## S7 Te1 V1 W3 (P3m1)
PBEsol+DMFT results
computed band gap: 0.00 eV

## ZrIrNiSn (R3m), +2.4% uniaxial strain along [11-20], other dimensions held
HSE06 results
computed band gap: 0.00 eV

## Cu2 Fe4 Hf1 Ti5 (I4/mmm)
r²SCAN results
computed band gap: 0.00 eV

## BeCaO2 (I-42d), +1% biaxial strain in the (001) plane
HSE06 results
computed band gap: 6.61 eV

## Pd3In (Pm-3m), +2.4% biaxial strain in the (110) plane
HSE06 results
computed band gap: 0.00 eV

## ZrGeO4 (C2/m)
GW (G0W0@HSE06) results
computed band gap: 6.46 eV

## B2 V3 (P4/mbm), +1.6% (001) biaxial strain
M06-SX results
computed band gap: 0.00 eV
experimental value: unstrained B2 V3 (P4/mbm): band gap = 0 eV (metallic, no gap)

## Al2 C1 N1 Y6 (P4/mmm)
r²SCAN results
computed band gap: 0.00 eV

## Hf4 Ru3 Zn1 (P4/mmm), under 2 GPa
HSE06 results
computed band gap: 0.00 eV

## As1 Ga1 In1 Sb1 (P4/mmm), under 0.5 GPa
r2SCAN+rVV10 results
computed band gap: 0.00 eV

## C12H4N2O2 (P-1)
rVV10 results
computed band gap: 0.15 eV

## Ge1 Hf3 O8 (Cmmm)
GW (G0W0@r2SCAN) results
computed band gap: 2.78 eV